DFT results

H2SeCl (P1), at 2 GPa
functional: rVV10
lattice constant a: 3.769 Å
lattice constant b: 5.781 Å
lattice constant c: 6.902 Å
density: 2.903 g/cm³
mean distance to the nearest neighbour: 1.416 Å
shortest distance from Cl to its first shell of neighbours: 1.338 Å

NbInMg2O6 (R3, rhombohedral)
functional: r²SCAN-L
electron effective mass: 1.29 electron masses

Ta6Te3S (Amm2)
functional: r²SCAN
density of states within about 0.4 eV of the Fermi level: 0.530 states/eV per atom

ZrTiAs (I4/mmm), at 15 GPa
functional: PBEsol+DMFT
calculated band gap: 0.00 eV

GaAgCl3Br (P1, triclinic), uniaxial [100] strain of -2%
functional: HISS
calculated smallest direct gap: 5.461 eV

D022 Pt3Ta (I4/mmm, tetragonal)
functional: r²SCAN
phonon-limited resistivity at 300 K: 12.3 μΩ cm

ZnSrP (C2/m, monoclinic)
functional: SCAN
remark: doubtful: it includes the strain energy of another functional's geometry
formation energy: -0.85 eV per atom

GaTlSSe (C2/m, monoclinic), uniaxial [100] strain of -1.5%
functional: SCAN+rVV10
volume: 25.0 Å³ per atom